DFT results

Calculations on interstitial H in MoSi2 in I4/mmm with r2SCAN (remark: not checked against measurements) yield a ΔEf relative to the most stable H site (Mo-rich limit set by E_f = 0 for a native defect) of 0.93 eV, a ΔEf relative to the most stable H site (Si-rich limit set by E_f = 0 for a native defect) of 0.66 eV and a defect formation energy relative to the lowest-energy H site, with chemical potentials halfway between their extremes of 0.00 eV.